Calculated properties

Formula & Symmetry & System & Functional & Remark & Result \\
\hline
RuF₃/Al-terminated RuAl(100) with an F precoverage of 11.2 nm⁻² & - & 1.07 nm² surface supercell & optB88-vdW//rev-vdW-DF2 & the same calculation in rev-vdW-DF2 missed its lab check on clean surfaces; the surface itself rearranges; the layer rearranges into a higher form than its reference, and a lower one may exist & adsorption energy (negative values indicate binding) -3.93 eV \\
wurtzite Al0.75Sc0.25N with Lu on 12.5% of the cation sites & - & stress-free, one quasi-random Al30Sc12Lu6N48 cell & r2SCAN+rVV10 & - & average Bader charge of Al 2.49 e; average Bader charge of Lu 1.93 e; average Bader charge of Sc 1.88 e; average Bader charge of N -2.27 e \\
gas-phase reaction Ta(OH)4 → Ta(OH)3 + OH & - & - & a collision-limit estimate on CCSD(T)//PBE0-D3(BJ) & not checked against measurements & log10 of the upper-bound first-order rate constant (s⁻¹) in the high-pressure limit at 200 °C -29.2; log10 of the upper-bound first-order rate constant (s⁻¹) in the high-pressure limit at 300 °C -21.1; log10 of the upper-bound first-order rate constant (s⁻¹) in the high-pressure limit at 400 °C -15.4 \\
Si & Fd-3m & ordered alloy with C on 1 of 32 Si sites, neutral Si31C cell of symmetry I-43m, in tension along [111], other stresses relaxed & PBEsol & - & true stress σ at a tensile strain of 1% 1.83 GPa; true stress σ at a tensile strain of 2.5% 4.49 GPa; true stress σ at a tensile strain of 5% 8.68 GPa; true stress σ at a tensile strain of 7.5% 12.4 GPa; true stress σ at a tensile strain of 10% 15.6 GPa; true stress σ at a tensile strain of 12.5% 18.2 GPa \\
bare Cu(100) & - & reaction SiMe3(NMe2) → C5H14NSi* + H* (by C-H scission; SiMe3(NMe2) = (dimethylamino)trimethylsilane), 1.01 nm² cell & r2SCAN+rVV10 & - & partial charge of the reacting Cu atom at the transition state from Bader analysis 0.18 e; partial charge of the reacting C atom at the transition state from Bader analysis -0.97 e; partial charge of the reacting H atom at the transition state from Bader analysis -0.07 e \\
wurtzite aluminium nitride & P6$_{3}$mc & C-vacancy pair (CN–VN), most favourable atomic arrangement for each defect charge & HSE06 & its two charges lie on unlike sites or axes; not checked against measurements & (+2/+1) CTL above the VBM 1.38 eV; pressure coefficient of the (+2/+1) charge transition level with respect to the valence band edge -34 meV/GPa; pressure coefficient of E$_{C}$ − ε(+2/+1) 78 meV/GPa \\
B1 magnesium monoxide & - & C at the O position (CO), charge +1, spin 3/2, about Oh symmetry, nucleus: O with 6 Mg at 2.10 to 2.13 Å, 2.96 Å from the atom with the most spin, mean of 12 alike & HSE06 & - & ¹⁷O isotropic hyperfine coupling constant -3.85 MHz; uniaxial hyperfine constant b of the oxygen-17 nucleus (A∥ = a + 2b) -2.56 MHz; eQV_zz/h at the ¹⁷O nucleus 0.51 MHz; electric field gradient asymmetry parameter 0.64; atomic spin population (Voronoi partitioning) 0.040 electrons; N$_{s}$↑ − N$_{s}$↓ in the atom's PAW sphere 0.002 electrons \\
acid hydrolysis of the B-O bond in B(OH)$_{2}$-OSi(OH)$_{3}$ (a borosilicate glass cluster model) with H$_{3}$O⁺ in aqueous solution & - & no further explicit waters, etchant at 1 mol/L, associative path & DLPNO-CCSD(T)/CBS//B3LYP-D4 plus ωB97M-V/SMD solvation & this method missed its lab check; in ωB97M-V/SMD it lies below a neighboring minimum, so is no barrier from that side; with so few waters the separated reactants lie too high, so the etchant seems too reactive & ΔG of TS2 vs. separated reactants (B–O cleavage, 25 °C) 57.7 kJ/mol \\
a shorted capacitor of polar (Pca21) Hf0.5Zr0.5O2 (111) between Ru(0001) electrodes & - & 6 cation planes thick, ordered alloy, hcp Ru strained to fit the film, abrupt single-domain model, polarization counted from cubic fluorite, with W in place of all the outermost cations and 1 O added for each outermost cation at its top interface, at the bottom electrode & PBEsol with a finer k-mesh on r2SCAN+rVV10 geometries & the same calculation in r2SCAN+rVV10 missed its lab check; includes any change in the interface's bonding & Δφ$_{Bn}$ on switching P from pointing toward the electrode to pointing away from it -0.19 eV \\
the gas-phase dissociation HfF3(NH2) → HfF3 + NH2 & - & - & CCSD(T)//ωB97X-D3(BJ) & not checked against measurements & D_0 4.62 eV \\
Mo(110) (clean surface) & - & surface Mo atom (bonded to 10 Mo, and to C of the adsorbate; 0.1 Å above the adsorbate-free surface's top heavy atom; one of 2 alike) beside intact adsorbed C2H4, adsorbed at an areal density of 0.89/nm² & r2SCAN on r2SCAN+rVV10 geometries & at best metastable, as a reacted form is lower & Mo Bader charge (ground state) 0.14 e; QTAIM charge of Mo in the presence of the core hole, including the hole's charge -0.30 e \\
gas-phase O-loss channel [MoO$_{2}$Cl]⁺ → [MoOCl]⁺ + O & - & - & ωB97M-V//ωB97X-D3(BJ) & not checked against measurements; unsure, as CCSD(T) disagrees & fragmentation energy at 0 K 4.87 eV \\
wurtzite GaN co-doped with Ca (12.5% of cation sites) and Hf (12.5% of cation sites) & - & unstressed, disorder represented by a single Ga$_{36}$Ca$_{6}$Hf$_{6}$N$_{48}$ quasirandom cell & r2SCAN+rVV10 & not checked against measurements & unit-cell edge length a 3.310 Å; unit-cell edge c 5.247 Å \\
N at the Σ7 symmetric tilt grain boundary with [0001] tilt axis and (21-30) boundary plane in hcp Ru & - & areal solute density 1/0.61 nm⁻² & RPBE & only its sign in r2SCAN was checked against measurements; a lower, rearranged form isn't counted; the host has moments that may be an artifact & Δ(2γ_int) per solute atom in the Rice-Wang model, solute at its most stable site on either fracture surface (negative = embrittling) -1.14 eV \\
L12 ZrIr3 & Pm-3m & averaged over orientations, single crystal with fully diffuse surfaces & PBEsol + a Boltzmann size-effect model & not checked against measurements; its bulk resistivity comes from a calculation that missed its lab check & resistivity at 295 K for a film thickness of 5 nm 17.9 μΩ·cm; resistivity at 295 K for a film thickness of 10 nm 14.0 μΩ·cm; resistivity at 295 K for a film thickness of 20 nm 11.9 μΩ·cm; resistivity at 295 K for a film thickness of 50 nm 10.6 μΩ·cm \\
non-crystalline SiO$_{2}$ with 4.1 surface OH groups per square nanometer & - & full inhibitor layer of trimethoxy(propyl)silane (bound by Si(nPr)(OMe)3 + H* → SiC5H13O2* + CH4O), supercell area 1.45 nm², surface density 2.8 molecules per nm² & HSE06-D3(BJ)//r2SCAN+rVV10 & r2SCAN+rVV10 missed its lab check on layers' densities and losses; one patch of a glass that a learned potential made; the slab has a lower form; this layer may not form & mean reaction energy, ΔE$_{rxn}$, per molecule -0.75 eV; reaction energy for reinstating the most weakly bound molecule in the layer -0.73 eV \\
a-InGaZnO (In:Ga:Zn = 3:1:2) & - & O atom (bonded to 3 In; to 3 In and 1 Zn without the defect; 2.66 Å from the defect) at an O vacancy holding one H (charge +1; as H on metal; the missing O was bonded to 2 In and 2 Zn; nearest metals Zn at 1.9 Å, In at 2.1 Å, In at 2.9 Å, Zn at 3.1 Å and Ga at 3.1 Å) & HSE06 on r2SCAN geometries & such values missed their lab check; a learned potential made the glass; the sign means little, as η is near 1 & ¹⁷O NMR quadrupolar coupling parameter C_Q -3.82 MHz \\
amorphous In-Ga-Zn oxide (In:Ga:Zn = 4:1:1) & - & O atom (bonded to 3 In and 1 Zn; 3.45 Å from the defect) at an O vacancy holding two H (charge +2; as one H on metal and a hydroxyl; the missing O was bonded to 2 In, 1 Ga and 1 Zn; nearest metals In at 1.6 Å, Ga at 2.4 Å, In at 2.5 Å, Zn at 2.8 Å and In at 3.7 Å) & HSE06 on r2SCAN geometries & such values missed their lab check; a learned potential made the glass; the sign means little, as η is near 1 & ¹⁷O NMR quadrupolar coupling parameter C_Q -1.53 MHz \\
gaseous CMe2⁻ & - & doublet, anion of: dimethylcarbon & ωB97X-D3(BJ) & - & net atomic charge on the central C from Hirshfeld population analysis -0.50 e; Hirshfeld partial charge on each Me ligand -0.25 e; Hirshfeld spin population on the central C atom 0.71; Hirshfeld spin population of each methyl group bound to the central atom 0.14 \\
InGaZnO$_{4}$ (amorphous, low density, 5.24 g/cm³) & - & O atom (of a hydroxyl; neighbours In at 2.13 Å (which has 5 O), In at 2.19 Å (6 O); H at 0.987 Å; 0.99 Å from the defect) at interstitial H (charge +1; as a hydroxyl; nearest metals In at 2.6 Å, In at 2.6 Å, In at 2.9 Å, Ga at 3.1 Å and In at 3.1 Å) & HSE06 on r2SCAN geometries & such values missed their lab check; a learned potential made the glass & ¹⁷O NMR quadrupolar coupling parameter C_Q 6.84 MHz; quadrupolar asymmetry parameter η$_{Q}$ 0.53 \\
SnO$_{2}$ (P42/mnm) doped on the Sn site at an atomic ratio As/(As+Sn) of 6.25% (1.7×10²¹ cm⁻³) & - & neutral dopants on a regular lattice, r2SCAN cell of the dopant-free crystal, SOC off & HSE06 on r2SCAN geometries & not checked against measurements & ε$_{F}$ − ε$_{c}$ for rigid undoped-host bands at matched electron concentration 1.620 eV; rigid-band DOS at E$_{F}$ of the host at the same n-type carrier concentration 2.1e+21 per eV per cm³ \\
wurtzite ZnO & P63mc & P on Zn's site, charge +3, atom: O with 1 P at 1.57 Å and 1 Zn at 2.25 Å, 1.6 Å from the defect & HSE06 ΔSCF on r2SCAN geometries & such values missed their lab check & O 1s core-level binding energy shift from the defect-free crystal 3.30 eV \\
Cu in place of one Al atom 2.2 Å below the Al/Rh-terminated RhAl(110) surface & - & - & r2SCAN+rVV10 on rescaled rev-vdW-DF2 geometries & the same calculation in rev-vdW-DF2 missed its lab check on pure metals; run without spin, though it may be magnetic & substitution energy of Cu for Al relative to bulk Cu and bulk Al 2.17 eV; segregation energy relative to the equivalent site 4.3 Å below the surface (negative if this site is favored) 0.21 eV \\
isolated Bi atom on defective free-standing ML 1T-PtS$_{2}$ (one V_S, upper S sublayer) & - & adsorbed from above & r2SCAN+rVV10 & - & Bader charge on the Bi atom 0.78 e; Hirshfeld moment on Bi 0.18 μ_B; net magnetic moment (spin) 1 μ_B; distance of closest approach between Bi and Pt atoms 2.69 Å \\